First-principles data

At the PBEsol level, triclinic MgCd₂Zn₂O₅ in P1, #1 (remark: doubtful: it relaxed to a cell whose proportions differ from the given one's by over 8%) shows a harmonic mean of the directional hole effective masses of 0.391 m_0, a modulus of rigidity (Hill average) of 29.26 GPa, an aggregate Young's modulus Y (VRH) of 81.13 GPa, a Poisson's ratio (Voigt–Reuss–Hill average) of 0.386 and a polycrystalline P-wave velocity of 5.265 km s⁻¹.